DFT results

spinel LiCr2O4, at the lattice parameters of LiMo2O4 by LDA => net magnetic moment μ 0.7 μB per atom
hexagonal Co4InTl (P-6m2) by LDA => density 11.56 g/cm³, mean nearest-neighbor separation 2.462 angstrom, cell parameter a 4.277 angstrom, lattice parameter c 5.031 angstrom, mean distance d_avg of the 11 nearest atoms from the Tl site 2.651 angstrom
La2AgInSb4 (P-4m2), at 6 GPa by r²SCAN => cell parameter a 4.350 angstrom, lattice parameter c 10.85 angstrom, density 7.992 g/cm³, mean nearest-neighbor separation 3.069 angstrom, smallest first-neighbour distance of indium 2.995 angstrom, d_max from In to its first coordination shell 3.076 angstrom
trigonal SnSi3 (P3m1), [1-100] axis strained uniaxially by +3.6% by PET-MAD-S 1.6 (machine-learned potential) => elastic strain energy 9.814 meV atom⁻¹, longitudinal stress in uniaxial tension (+) or compression (−) 3.795 GPa
AlGa3P3N (R3m) by GFN1-xTB (tight binding) => bulk modulus 72 GPa
NaAgB2H8 (P3m1) by GW (G0W0@PBE) => theoretical smallest direct gap 5.538 eV
TiSnSe4, freestanding sheet, strained +2.4% along both in-plane axes by LDA (VWN) (remark: doubtful) => mean density of states in a window of roughly ±0.2 eV centred on E_F 0.270 states/eV per atom
trigonal CrTi4NbN6 (P-3m1), [0001] axis strained uniaxially by +1% by GGA-PBEsol (remark: doubtful) => net magnetic moment μ 0.2 μB per atom